r2SCAN+rVV10 predicts that Ti$_{4}$Be$_{2}$O in Fd-3m (partner: Mg(0001)) has a work of adhesion to Mg(0001) (r2SCAN+rVV10) of 2.54 J/m².
r2SCAN+rVV10 gives Sc$_{6}$Al$_{2}$O in Fm-3m (partner: Mg(0001)) a work of adhesion to Mg(0001) (r2SCAN+rVV10) of 2.03 J/m² and an adhesion-to-cohesion ratio for contact with magnesium (0001) at the r²SCAN-rVV10 level of 1.44.
r2SCAN+rVV10 predicts that Ta$_{6}$C$_{2}$N in P-31m (partner: Mg(0001)) has a work of adhesion to Mg(0001) (r2SCAN+rVV10) of 3.31 J/m².
r2SCAN+rVV10 predicts that Hf$_{6}$CoSb$_{2}$ in P-62m (partner: Mg(0001)) has a work of adhesion to Mg(0001) (r2SCAN+rVV10) of 2.25 J/m² and an adhesion-to-cohesion ratio for contact with magnesium (0001) at the r²SCAN-rVV10 level of 1.59.
r2SCAN+rVV10 predicts that Y$_{2}$CTe in P6$_{3}$/mmc (partner: Mg(0001)) has a work of adhesion to Mg(0001) (r2SCAN+rVV10) of 0.57 J/m², an adhesion-to-cohesion ratio for contact with magnesium (0001) at the r²SCAN-rVV10 level of 0.40 and a r2SCAN+rVV10 interfacial energy with Mg(0001) of 1.09 J/m².
r2SCAN+rVV10 predicts that Y$_{5}$C$_{2}$Te$_{3}$ in P-6m2 (partner: Mg(0001)) has a work of adhesion to Mg(0001) (r2SCAN+rVV10) of 1.56 J/m².
r2SCAN+rVV10 predicts that Zr$_{5}$Si$_{3}$O in P6$_{3}$/mcm (partner: Mg(0001)) has a work of adhesion to Mg(0001) (r2SCAN+rVV10) of 2.32 J/m² and an adhesion-to-cohesion ratio for contact with magnesium (0001) at the r²SCAN-rVV10 level of 1.64.
r2SCAN+rVV10 predicts that KPaN$_{2}$ in R-3m (partner: Mg(0001)) has a work of adhesion to Mg(0001) (r2SCAN+rVV10) of 0.43 J/m², an adhesion-to-cohesion ratio for contact with magnesium (0001) at the r²SCAN-rVV10 level of 0.30 and a r2SCAN+rVV10 interfacial energy with Mg(0001) of 1.10 J/m².
r2SCAN+rVV10 predicts that eta-carbide-type Ti$_{4}$Cu$_{2}$O has a work of adhesion to Mg(0001) (r2SCAN+rVV10) of 2.75 J/m².
r2SCAN+rVV10 predicts that YCo$_{2}$Si$_{2}$ in I4/mmm (partner: Mg(0001), face: (1 1 0)) has a work of adhesion to Mg(0001) (r2SCAN+rVV10) of 3.19 J/m² and an adhesion-to-cohesion ratio for contact with magnesium (0001) at the r²SCAN-rVV10 level of 2.25.